LuRh4B4 (I41/acd): theory against experiment

Band gap: calculated: r²SCAN 0.00 eV | lab: 0 eV (body-centred tetragonal, a metal, no gap)